DFT results

PtNi2F8, (001)-oriented slab, about 8 Å thick (on the ordered crystal's own axes), with Br for the outermost F; HISS; largest atomic spin magnetic moment 1.794 μ_B
Zn2CuP2O8 (P-1); PBEsol+SOC; largest atomic spin magnetic moment 0.607 μ_B; maximum absolute m_orb over all atomic sites 0.096 μ_B
CsVSSe2 (P-1), (100) surface, 10.9 Å film; DFT-HSE06; largest atomic spin magnetic moment 1.427 μ_B
(100) FeSrO2Cl surface (C2/m), 9.5 Å film; DFT-r2SCAN (remark: not the ground state); largest atomic spin magnetic moment 3.919 μ_B
TlMnAsI6 (P312), (11-20) surface, 7.3 Å film; GAM; largest atomic spin magnetic moment 4.373 μ_B
(11-20) V3PO7 surface (R3m), 4.0 Å film; r²SCAN+D3(BJ)-ATM; largest atomic spin magnetic moment 1.926 μ_B
(100) UOSe surface (P4/nmm), 5.7 Å film; DFT-PBEsol; largest atomic spin magnetic moment 1.817 μ_B
CrMnBa2P4O14 (P1); DFT-HSE06; largest atomic spin magnetic moment 4.606 μ_B; E_mix (ref. BaCrP2O7 and BaMnP2O7, both P-1) 1.899 meV/atom
MnSbTe (P3m1); HISS; largest atomic spin magnetic moment 4.039 μ_B
RhCaF6 (R-3); mTASK; largest atomic spin magnetic moment 0.836 μ_B
Ni2Sr3BaO8 (Amm2); DFT-HSE06; largest atomic spin magnetic moment 0.184 μ_B
K2MoO3S (C2/m), neutral Mo interstitial, 28-atom cell; DFT-PBEsol (remark: doubtful: two programs disagree under PBEsol); largest atomic spin magnetic moment 1.006 μ_B
Cu2Li2TeO6 (C2/m); BEEF-vdW; largest atomic spin magnetic moment 0.551 μ_B
MnCd4S4Se (I-4); DFT-HSE06; largest atomic spin magnetic moment 4.491 μ_B
SnFeCu2S4 (P-42m); DFT-HSE06; largest atomic spin magnetic moment 3.440 μ_B
(010) NiNaO2 surface (P21/c), 4.5 Å film; DFT-HSE06; largest atomic spin magnetic moment 1.330 μ_B
(110) Au2MnMg surface (P4/mmm), 4.5 Å film; PBEsol+SOC; largest atomic spin magnetic moment 4.038 μ_B; maximum absolute m_orb over all atomic sites 0.029 μ_B
FeGeOSe (Pca21), two-dimensional crystal, 2 layers; r²SCAN+rVV10 (remark: not the ground state; doubtful: the cells may differ in a second way, such as a distortion that only some of them made, so their differences needn't come from the stated change); largest atomic spin magnetic moment 3.479 μ_B
MnMg23B8N24 (I4mm); DFT-PBEsol; largest atomic spin magnetic moment 3.649 μ_B
MgMnCr4Se8 (I-4m2); DFT-PBEsol; largest atomic spin magnetic moment 4.120 μ_B
VGdO4 (I41/amd); PBE0; largest atomic spin magnetic moment 6.884 μ_B
PtCo2, (001)-oriented slab, about 11 Å thick, with Rh for the outermost Co; WC; largest atomic spin magnetic moment 1.826 μ_B
MgSnFeF6 (C2), (100) surface, 7.9 Å film; r²SCAN+rVV10; largest atomic spin magnetic moment 3.516 μ_B
SnMnTl2Br6 (R-3); DD-r²SCANH; largest atomic spin magnetic moment 4.545 μ_B
BaMnCO3F2 (P63/m); DFT-r2SCAN; largest atomic spin magnetic moment 4.310 μ_B
Cs2RuF2I2Br2 (Fmmm); DFT-PBEsol; largest atomic spin magnetic moment 1.516 μ_B
Pt2VS4Te2 (C2/m); r²SCAN+D3(BJ); largest atomic spin magnetic moment 1.539 μ_B
VKS2O8 (C2/m); DFT-r2SCAN; largest atomic spin magnetic moment 1.665 μ_B
OsRb2F6 (Fm-3m); DFT-r2SCAN; largest atomic spin magnetic moment 1.183 μ_B
MoZnO4, substitutional Li on the Zn site in a sheet, 1 in 6; DFT-r2SCAN; largest atomic spin magnetic moment 0.089 μ_B
Eu2RuH6 (Fm-3m), (110) surface, 7.8 Å film; DFT-HSE06; largest atomic spin magnetic moment 6.862 μ_B
(001) γ-MnO2 surface (C2/m), 10.5 Å film; DFT-PBEsol (remark: not the ground state); largest atomic spin magnetic moment 2.588 μ_B